## In2SbTi8 (space group C2/m)
DFT-r2SCAN results
Ti-3d N(EF) per eV per Ti atom: 0.59
In-5s N(EF) per eV per In atom: 0.011
In-5p N(EF) per eV per In atom: 0.17
Sb-5s N(EF) per eV per Sb atom: 0.007
Sb-5p N(EF) per eV per Sb atom: 0.075

## ordered Hf0.25Ti0.75Fe (space group P4/mmm)
DFT-r2SCAN results
Hf-5d N(EF) per eV per Hf atom: 0.11
Ti-3d N(EF) per eV per Ti atom: 0.16
Fe-3d N(EF) per eV per Fe atom: 0.13

## FeCo5Ga4 (space group P4/mmm)
DFT-r2SCAN results
Fe-3d N(EF) per eV per Fe atom: 0.080
Co-3d N(EF) per eV per Co atom: 0.34
Ga-4s N(EF) per eV per Ga atom: 0.014
Ga-4p N(EF) per eV per Ga atom: 0.11

## Al2NiSi2 (space group Immm)
DFT-r2SCAN results
Ni-3d N(EF) per eV per Ni atom: 0.16
Al-3p N(EF) per eV per Al atom: 0.17
Si-3p N(EF) per eV per Si atom: 0.23

## Ir2Ti3V3 (space group R32)
DFT-r2SCAN results
Ti-3d N(EF) per eV per Ti atom: 0.68
V-3d N(EF) per eV per V atom: 0.90
Ir-5d N(EF) per eV per Ir atom: 0.30

## CaCo3Si2 (space group P6/mmm)
DFT-r2SCAN results
Ca-3d N(EF) per eV per Ca atom: 0.15
Co-3d N(EF) per eV per Co atom: 0.66
Si-3p N(EF) per eV per Si atom: 0.18

## Mg14ZnSb (space group P-6m2)
DFT-r2SCAN results
Zn-3d N(EF) per eV per Zn atom: 0.005
Sb-5s N(EF) per eV per Sb atom: 0.014
Sb-5p N(EF) per eV per Sb atom: 0.33

## AsCa2MgN (space group P4/mmm)
DFT-r2SCAN results
Ca-3d N(EF) per eV per Ca atom: 0.002
As-4s N(EF) per eV per As atom: 0.00
As-4p N(EF) per eV per As atom: 0.018
N-2p N(EF) per eV per N atom: 0.001

## TiW (space group Pmmn)
DFT-r2SCAN results
Ti-3d N(EF) per eV per Ti atom: 1.16
W-5d N(EF) per eV per W atom: 0.54

## AsBe5Rh6 (space group Cmmm)
DFT-r2SCAN results
Rh-4d N(EF) per eV per Rh atom: 0.30
As-4s N(EF) per eV per As atom: 0.021
As-4p N(EF) per eV per As atom: 0.10

## ordered AcMg0.75Cd0.25 (space group P4/mmm)
DFT-r2SCAN results
Ac-6d N(EF) per eV per Ac atom: 1.52
Ac-5f N(EF) per eV per Ac atom: 0.20
Cd-4d N(EF) per eV per Cd atom: 0.020

## Ba3Bi4Zn2 (space group C2/m)
r²SCAN+rVV10 results
Ba-5d N(EF) per eV per Ba atom: 0.11
Zn-3d N(EF) per eV per Zn atom: 0.005
Bi-6s N(EF) per eV per Bi atom: 0.007
Bi-6p N(EF) per eV per Bi atom: 0.25